Simulation summary

r²SCAN run on NbVMoFe (space group F-43m) finished: μ_0M_s = 0.15 T, spin polarization at the Fermi level = 13 %
r²SCAN run on Ba5Mg4Ga4 (space group I4/m) finished: g(EF) = 0.72 per eV per atom
r²SCAN run on Ti5Al2Sn (space group I4/mmm) (remark: metallic, and in good metals electrons carry most of the heat) finished: Pugh ratio (K/G) = 1.65, longitudinal sound velocity = 6.44 km s⁻¹, shear wave velocity = 3.73 km s⁻¹, average acoustic velocity = 4.14 km s⁻¹, characteristic Debye temperature Θ = 479 K, minimal lattice thermal conductivity (k_min) = 1.2 W/(m·K)
r2SCAN+rVV10 run on orthorhombic Fr₂SnP₂ (space group Ibam) finished: heat of formation = -0.5 eV atom⁻¹
r2SCAN+U run on cubic Ba₂TaMoO₆ (space group Fm-3m) finished: compression modulus = 169 GPa
r²SCAN run on orthorhombic Pd₂HfSi (space group Cmcm) finished: average volume per atom = 16 A^3/atom
r2SCAN+rVV10 run on orthorhombic Ca₂MgBi₂ (space group Cmc2₁) finished: Pugh ratio (K/G) = 1.54, longitudinal sound velocity = 3.30 km s⁻¹, shear wave velocity = 1.94 km s⁻¹, average acoustic velocity = 2.15 km s⁻¹, characteristic Debye temperature Θ = 204 K, minimal lattice thermal conductivity (k_min) = 0.41 W/(m·K)
r2SCAN+rVV10 run on monoclinic C₅H₁₃NO (space group P2₁/c) finished: density-of-states mass of conduction electrons = 3.3 m_e, effective density of states in the conduction band at 300 K = 1.5e+20 cm⁻³, ΔE to next CB = 0.02 eV, effective mass (holes) = 9.9 m_e, valence band DOS mass = 8.0 m_e, effective valence band density of states (300 K) = 5.7e+20 cm⁻³
r²SCAN run on Pd2PtAg5 (space group Immm) finished: (ρλ)_max (worst transport axis) = 18.4 ×10⁻¹⁶ Ω m²
r2SCAN+U+rVV10 run on monoclinic Sr₂PbMnBr₈ (space group P2/m) finished: spacing between the uppermost valence band and the next one of like spin = 0.15 eV
r2SCAN+rVV10 run on orthorhombic VSe₂ (vanadium diselenide) (space group Cmce) finished: energy above hull (E_hull) = 8 meV per atom, atomization energy per atom = 4.29 eV atom⁻¹, ρ_calc = 5.59 g/cc
r2SCAN+rVV10 run on pyrite-type manganese ditelluride finished: Mn-site Vzz = -0.83 ×10²¹ V/m², Mn-site field-gradient asymmetry parameter = 0.88, magnitude of the Mn quadrupole coupling constant = 6.62 MHz, frequency of the uppermost Mn NQR line = 1.78 MHz, Te-site Vzz = 63.6 ×10²¹ V/m², Te-site field-gradient asymmetry parameter = 0.00